Relaxed structures from a DFT study of Sn on Ge's site next to a vacancy of Si in SiGe (F-43m)

They can include metastable forms and reference structures, such as a clean host or a free molecule. Learned potentials proposed many of the starting structures, and made any amorphous part.

A periodic cell (Ge127Si127Sn, net moment 2 μB), relaxed in r2SCAN:
255
Lattice="-11.0935 11.0935 11.0935 11.0935 -11.0935 11.0935 11.0935 11.0935 -11.0935" pbc="T T T"
Ge 11.09 11.09 -8.322
Si 12.477 9.704 -6.936
Si 9.702 12.477 -6.937
Ge 8.325 5.559 -5.536
Ge 11.091 8.319 -5.549
Ge 8.312 11.094 -5.55
Si 9.706 4.161 -4.157
Si 6.928 6.94 -4.152
Si 12.476 6.93 -4.164
Si 4.156 9.709 -4.158
Si 9.697 9.705 -4.166
Si 6.928 12.482 -4.16
Si 4.151 4.176 -4.139
Ge 2.772 2.773 -2.771
Ge 8.319 2.773 -2.772
Ge 13.87 2.773 -2.768
Ge 11.093 5.547 -2.769
Ge 16.639 5.535 -2.783
Ge 5.546 5.557 -2.761
Ge 2.771 8.323 -2.771
Ge 8.319 8.324 -2.768
Ge 13.862 8.316 -2.776
Ge 5.543 11.096 -2.771
Ge 11.081 11.094 -2.783
Ge 8.315 13.867 -2.773
Si 9.706 1.387 -1.383
Si 15.256 1.384 -1.383
Si 1.384 4.157 -1.384
Si 6.933 4.16 -1.383
Si 12.477 4.158 -1.383
Si 18.026 4.157 -1.386
Si 4.157 6.94 -1.378
Si 9.703 6.932 -1.383
Si 15.245 6.913 -1.402
Si 1.383 9.709 -1.383
Si 6.929 9.71 -1.383
Si 12.458 9.699 -1.402
Si 4.154 12.484 -1.387
Si 9.703 12.481 -1.386
Si 4.153 18.031 -1.397
Ge 8.316 0 0
Ge 13.869 0.001 0.007
Ge -0.001 2.77 0
Ge 5.546 2.771 0
Ge 11.092 2.774 0.004
Ge 16.639 2.774 0.003
Ge 2.777 5.542 0.001
Ge 8.319 5.546 0.004
Ge 13.866 5.545 0.001
Ge 0.011 8.31 -0.005
Ge 5.546 8.324 0.007
Ge 11.091 8.32 0.001
Ge 2.77 11.097 0.003
Ge 8.319 11.094 0.003
Ge 5.544 13.875 -0.008
Ge 2.762 16.636 -0.006
Si 9.702 -1.383 1.39
Si 15.254 -1.388 1.39
Si 1.386 1.383 1.386
Si 6.935 1.389 1.389
Si 12.479 1.388 1.391
Si 18.028 1.384 1.385
Si -1.388 4.157 1.386
Si 4.162 4.156 1.39
Si 9.72 4.175 1.39
Si 15.253 4.161 1.391
Si 1.392 6.926 1.391
Si 6.934 6.934 1.391
Si 12.518 6.973 1.384
Si -1.382 9.686 1.387
Si 4.157 9.709 1.39
Si 9.707 9.707 1.391
Si 1.376 12.474 1.393
Si 6.93 12.482 1.385
Si 4.154 15.254 1.383
Si 1.36 18.002 1.386
Ge 8.312 -2.77 2.773
Ge 13.865 -2.772 2.777
Ge 5.542 -0.003 2.773
Ge 11.09 0.003 2.777
Ge 16.636 0.001 2.777
Ge 2.776 2.767 2.773
Ge 8.327 2.781 2.776
Ge 13.863 2.776 2.779
Ge 19.41 2.774 2.774
Ge 0.009 5.535 2.773
Ge 5.548 5.545 2.777
Ge 11.118 5.572 2.774
Ge -2.742 8.298 2.778
Ge 2.774 8.319 2.777
Ge 8.322 8.318 2.779
Ge -0.008 11.087 2.78
Ge 5.546 11.09 2.777
Ge 2.77 13.864 2.77
Ge 8.319 13.864 2.774
Ge -0.042 16.599 2.775
Ge 5.543 16.638 2.771
Ge 2.756 19.398 2.772
Si 9.697 -4.153 4.162
Si 15.25 -4.16 4.163
Si 6.93 -1.385 4.162
Si 12.477 -1.384 4.163
Si 18.023 -1.388 4.158
Si 4.161 1.384 4.162
Si 9.707 1.391 4.165
Si 15.244 1.388 4.169
Si 1.392 4.152 4.162
Si 6.937 4.161 4.165
Si 12.483 4.17 4.167
Si 18.022 4.161 4.16
Si -1.372 6.913 4.168
Si 4.162 6.931 4.163
Si 9.716 6.937 4.167
Si 1.386 9.704 4.163
Si 6.933 9.698 4.169
Si -1.382 12.48 4.181
Si 4.157 12.478 4.158
Si 9.707 12.476 4.16
Si 6.929 15.25 4.157
Si -4.161 15.26 4.181
Si 1.383 15.25 4.158
Si -1.391 18.025 4.158
Si 4.156 18.025 4.158
Ge 5.543 -2.775 5.545
Ge 11.091 -2.77 5.548
Ge 16.636 -2.772 5.548
Ge 2.771 -0.003 5.545
Ge 8.316 0.004 5.55
Ge -0.006 2.773 5.543
Ge 5.549 2.77 5.55
Ge 16.633 2.776 5.55
Ge -2.775 5.545 5.547
Ge 2.775 5.545 5.548
Ge 13.877 5.57 5.536
Ge 11.115 8.331 5.536
Ge 2.774 11.09 5.548
Ge 8.322 11.088 5.55
Ge 5.546 13.86 5.544
Ge 2.771 16.639 5.544
Ge 13.862 -5.543 5.551
Ge 13.85 0.002 5.563
Ge 11.088 2.779 5.558
Ge 8.325 5.542 5.558
Ge 0.002 8.316 5.551
Ge 5.548 8.304 5.563
Ge -2.742 11.089 5.569
Ge -5.552 13.899 5.569
Ge 0.011 13.873 5.557
Si 9.703 -6.936 6.935
Si 6.928 -4.168 6.927
Si 12.476 -4.156 6.937
Si 4.156 -1.389 6.934
Si 9.702 -1.384 6.936
Si 1.378 1.383 6.927
Si 6.926 1.381 6.943
Si -1.391 4.158 6.935
Si 4.161 4.157 6.936
Si 15.246 4.17 6.93
Si 1.39 6.93 6.937
Si 12.481 6.936 6.932
Si -4.159 6.973 6.895
Si 4.162 9.704 6.936
Si 9.716 9.701 6.93
Si -4.157 12.484 6.928
Si 1.392 12.476 6.941
Si 6.934 12.476 6.934
Si 4.157 15.245 6.927
Si 12.454 1.388 6.959
Si 9.694 4.148 6.957
Si 6.934 6.908 6.959
Si -1.372 9.699 6.954
Ge 11.093 -5.55 8.32
Ge 8.325 -2.784 8.309
Ge 5.539 -0.006 8.328
Ge 2.762 2.779 8.309
Ge 13.855 2.779 8.325
Ge -0.005 5.547 8.32
Ge 11.089 5.544 8.324
Ge -5.548 5.572 8.295
Ge -2.775 8.32 8.322
Ge 2.775 8.319 8.322
Ge 8.325 8.309 8.325
Ge -5.543 11.099 8.315
Ge 0.009 11.094 8.332
Ge 5.548 11.09 8.322
Ge 8.319 13.863 8.321
Ge 11.051 -0.001 8.362
Ge 8.301 2.755 8.354
Ge 5.545 5.506 8.362
Si 9.706 -4.163 9.707
Si 6.932 -1.407 9.701
Si 4.139 1.386 9.701
Si 12.456 4.148 9.719
Si -4.164 4.175 9.693
Si 1.383 4.161 9.707
Si -1.391 6.932 9.709
Si 4.161 6.931 9.711
Si 9.694 6.91 9.719
Si -4.165 9.707 9.706
Si 1.392 9.705 9.716
Si 6.937 9.702 9.706
Si 12.483 9.701 9.697
Si -6.934 12.476 9.706
Si 9.624 1.356 9.789
Si 6.901 4.078 9.789
Ge 8.319 -5.548 11.094
Ge 5.541 -2.795 11.061
Ge 2.751 -0.005 11.061
Ge -0.002 2.773 11.094
Ge 11.058 2.755 11.112
Ge -2.778 5.546 11.094
Ge 8.301 5.513 11.112
Ge 2.762 5.559 11.088
Ge -5.553 8.318 11.091
Ge -0.006 8.324 11.094
Ge 5.549 8.317 11.097
Ge 11.088 8.309 11.088
Ge -8.324 11.088 11.091
Ge 8.327 11.091 11.086
Ge 8.206 -0.04 11.207
Ge 5.505 2.66 11.207
Si 4.249 -1.296 12.406
Si 6.936 -4.154 12.476
Si 1.392 1.391 12.476
Si 9.624 4.078 12.512
Si -1.391 4.16 12.48
Si 4.139 4.166 12.481
Si -4.165 6.934 12.479
Si 1.378 6.94 12.485
Si 6.926 6.924 12.487
Si -6.943 9.698 12.48
Si 9.707 9.702 12.476
Sn 6.064 0.518 13.349
Ge 2.849 -2.697 13.837
Ge 5.551 -5.541 13.862
Ge 0.005 0.005 13.862
Ge 8.206 2.66 13.907
Ge 2.751 2.806 13.872
Ge 5.539 5.539 13.874
Ge -0.013 5.557 13.867
Ge 8.316 8.317 13.864
Si 4.178 -4.128 15.235
Si 1.418 -1.368 15.235
Si 7.007 -1.296 15.164
Si 4.249 1.462 15.164
Si 1.365 4.176 15.262
Ge 5.576 -2.697 16.564
Ge 2.849 0.03 16.564
Ge -0.003 2.773 16.641
Ge -2.775 5.542 16.636
Si 4.178 -1.368 17.995
Si 1.425 1.389 17.988
Ge 2.784 -2.762 19.391
Ge 0.024 0 19.389
Si -1.373 1.384 20.786

A periodic cell (Ge127Si127Sn, charge -2), relaxed in r2SCAN:
255
Lattice="-11.0935 11.0935 11.0935 11.0935 -11.0935 11.0935 11.0935 11.0935 -11.0935" pbc="T T T"
Si 9.706 9.711 -9.705
Ge 8.317 8.33 -8.309
Si 6.931 9.715 -6.925
Si 12.461 9.693 -6.932
Ge 13.866 5.55 -5.549
Ge 11.08 8.306 -5.547
Ge 8.322 11.099 -5.544
Si 15.257 4.165 -4.162
Si 6.928 6.933 -4.158
Si 12.464 6.92 -4.157
Si 9.707 9.708 -4.158
Si 6.931 12.478 -4.157
Ge 2.77 2.78 -2.768
Ge 8.313 2.771 -2.77
Ge 5.539 5.549 -2.768
Ge 11.082 5.536 -2.775
Ge 8.318 8.321 -2.773
Ge 13.85 8.3 -2.776
Ge 5.543 11.086 -2.765
Ge 5.545 16.634 -2.782
Si 4.16 1.393 -1.38
Si 9.704 1.385 -1.384
Si 1.388 4.17 -1.374
Si 6.926 4.159 -1.38
Si 12.486 4.16 -1.395
Si 4.149 6.931 -1.374
Si 9.701 6.932 -1.386
Si 6.928 9.692 -1.371
Si 12.481 9.702 -1.382
Si 4.151 12.476 -1.386
Si 6.932 15.245 -1.394
Si 4.159 18.019 -1.395
Ge 2.773 -0.001 0.002
Ge 8.318 0.001 0.009
Ge 19.412 0.001 0
Ge 0.026 2.771 0.028
Ge 5.553 2.766 0.016
Ge 11.106 2.774 -0.011
Ge 16.642 2.778 -0.002
Ge 2.788 5.531 0.032
Ge 8.32 5.546 0.002
Ge 13.87 5.549 -0.001
Ge 5.548 8.292 0.028
Ge 11.09 8.32 0
Ge 2.755 11.086 -0.006
Ge 8.317 11.094 0
Ge 5.541 13.864 -0.002
Ge 2.771 16.636 -0.001
Ge -0.001 19.416 0
Si 15.253 -1.378 1.395
Si 1.432 1.389 1.434
Si 6.937 1.382 1.41
Si 12.492 1.385 1.372
Si 18.028 1.391 1.388
Si 4.182 4.137 1.435
Si -1.375 4.17 1.39
Si 9.719 4.159 1.369
Si 15.252 4.161 1.388
Si 1.386 6.933 1.388
Si 6.93 6.887 1.434
Si 12.48 6.933 1.387
Si 4.149 9.694 1.39
Si 9.701 9.706 1.388
Si 1.356 12.486 1.357
Si 6.928 12.478 1.388
Si 4.158 15.254 1.388
Si 1.386 18.026 1.387
Ge 13.864 -2.772 2.778
Ge 0.001 -0.001 2.775
Ge 5.539 -0.041 2.763
Ge 11.112 0.003 2.759
Ge 16.638 0.009 2.78
Ge -2.769 2.78 2.771
Ge 8.36 2.78 2.763
Ge 13.863 2.776 2.775
Ge 0.03 5.531 2.79
Ge 11.093 5.55 2.771
Ge 2.788 8.289 2.79
Ge 8.32 8.318 2.775
Ge -0.008 11.086 2.757
Ge 5.539 11.088 2.771
Ge 11.082 11.095 2.784
Ge 2.756 13.863 2.757
Ge 8.31 13.868 2.78
Ge -0.003 16.636 2.772
Ge 2.769 19.413 2.771
Ge 2.866 2.723 2.868
Ge 5.596 5.452 2.868
Si 6.963 -1.39 4.138
Si 9.71 1.356 4.138
Si 9.705 -4.155 4.159
Si 15.252 -4.161 4.16
Si 4.163 -4.148 4.165
Si 12.474 -1.386 4.159
Si -1.382 1.393 4.162
Si 15.247 1.389 4.165
Si 1.433 4.137 4.184
Si 12.467 4.156 4.165
Si -1.375 6.931 4.15
Si 4.182 6.886 4.184
Si 15.252 6.933 4.16
Si 9.719 6.951 4.162
Si 1.388 9.694 4.15
Si 6.926 9.701 4.162
Si -1.388 12.476 4.152
Si 4.15 12.48 4.152
Si 9.697 12.481 4.169
Si 1.386 15.254 4.16
Si -1.397 18.019 4.161
Si 4.286 1.316 4.287
Si 7.003 4.033 4.288
Ge 5.541 -2.744 5.542
Ge 2.761 -0.041 5.54
Ge 8.152 0.167 5.516
Ge 11.063 2.778 5.542
Ge 16.638 2.776 5.544
Ge -2.769 5.549 5.541
Ge 13.863 5.546 5.544
Ge 8.36 5.558 5.54
Ge 0.026 8.293 5.549
Ge 11.106 8.332 5.546
Ge -2.767 11.086 5.544
Ge 2.77 11.088 5.54
Ge 8.313 11.091 5.55
Ge -0.003 13.864 5.543
Ge 5.543 13.868 5.544
Ge -2.783 16.634 5.546
Ge 8.316 -5.537 5.552
Ge 13.849 -5.53 5.551
Ge 16.635 -2.771 5.55
Ge 11.04 -2.721 5.554
Ge 13.856 0.003 5.552
Ge 0.014 2.766 5.555
Ge 2.866 5.453 5.598
Ge 5.553 8.305 5.555
Sn 6.126 2.191 6.129
Si 9.706 -6.925 6.938
Si 15.244 -6.925 6.934
Si 6.924 -4.138 6.925
Si 12.449 -4.13 6.928
Si 15.244 -1.387 6.938
Si 9.597 -1.278 6.87
Si 1.408 1.382 6.939
Si 12.457 1.395 6.925
Si -1.382 4.159 6.928
Si 15.247 4.156 6.932
Si -4.159 6.933 6.93
Si 1.432 6.887 6.931
Si 6.937 6.911 6.939
Si 12.492 6.948 6.936
Si -6.926 9.715 6.933
Si -1.373 9.692 6.93
Si 4.16 9.701 6.928
Si 9.704 9.705 6.936
Si -4.159 12.478 6.932
Si 1.386 12.478 6.93
Si 6.934 12.482 6.936
Si -1.396 15.245 6.933
Si 4.136 -1.391 6.964
Si 4.286 4.033 7.004
Si 9.709 4.182 6.965
Ge 5.514 0.167 8.153
Ge 8.152 2.804 8.153
Ge 8.327 -8.317 8.329
Ge 5.551 -5.537 8.317
Ge 11.086 -5.529 8.328
Ge 13.848 -2.767 8.328
Ge 8.292 -2.714 8.294
Ge 0.008 0.001 8.32
Ge 11.033 0.027 8.294
Ge -2.772 2.771 8.315
Ge 13.856 2.768 8.317
Ge 0.001 5.546 8.321
Ge 11.112 5.562 8.318
Ge -8.311 8.33 8.319
Ge -2.775 8.321 8.319
Ge 2.773 8.318 8.321
Ge 8.318 8.311 8.32
Ge -5.545 11.099 8.323
Ge -0.002 11.093 8.319
Ge 5.548 11.091 8.315
Ge 2.778 13.868 8.312
Ge 2.761 2.781 8.361
Ge 5.539 5.558 8.361
Si 6.869 -1.278 9.598
Si 9.597 1.451 9.599
Si 9.721 -9.703 9.722
Si 6.936 -6.925 9.708
Si 4.157 -4.155 9.706
Si 9.684 -4.122 9.685
Si 12.441 -1.365 9.685
Si -1.386 1.385 9.706
Si 4.136 1.356 9.711
Si 1.367 4.159 9.721
Si 6.963 4.183 9.711
Si 12.474 4.162 9.706
Si -1.387 6.932 9.703
Si 9.71 6.932 9.712
Si 4.16 6.951 9.721
Si -9.707 9.711 9.708
Si -4.159 9.708 9.709
Si 1.387 9.706 9.703
Si 6.934 9.705 9.706
Si 4.167 12.481 9.699
Ge 5.552 -2.721 11.041
Ge 8.292 0.027 11.034
Ge 11.04 2.767 11.042
Ge 8.326 -5.529 11.088
Ge 11.086 -2.767 11.088
Ge 2.757 0.003 11.114
Ge -0.013 2.774 11.108
Ge 5.541 2.778 11.064
Ge -2.776 5.536 11.084
Ge 2.769 5.55 11.094
Ge 8.316 5.562 11.114
Ge -5.549 8.306 11.082
Ge -0.001 8.32 11.092
Ge 5.545 8.332 11.108
Ge 2.783 11.095 11.084
Si 9.684 -1.365 12.442
Si 6.927 -4.13 12.451
Si 4.157 -1.386 12.476
Si 1.371 1.385 12.494
Si 6.924 1.395 12.459
Si -1.397 4.159 12.488
Si 4.163 4.156 12.469
Si 9.705 4.161 12.476
Si -4.159 6.92 12.466
Si 1.386 6.933 12.482
Si 6.934 6.948 12.494
Si -6.933 9.693 12.462
Si -1.383 9.702 12.482
Ge 8.326 -2.767 13.85
Ge 5.549 -5.53 13.851
Ge 2.776 -2.772 13.866
Ge 5.551 0.003 13.857
Ge 2.773 2.776 13.864
Ge 8.316 2.768 13.857
Ge -5.551 5.55 13.868
Ge -0.003 5.548 13.871
Ge 5.543 5.546 13.864
Ge -2.777 8.3 13.852
Si 6.932 -6.925 15.245
Si 6.936 -1.387 15.246
Si 4.163 1.389 15.249
Si 6.93 4.156 15.249
Si 1.393 -1.378 15.255
Si -4.164 4.165 15.258
Si 1.386 4.161 15.253
Ge 5.548 -2.771 16.636
Ge 2.779 0.009 16.64
Ge -0.003 2.778 16.644
Ge 5.543 2.776 16.64
Si 1.386 1.391 18.029
Ge -0.002 0.001 19.414
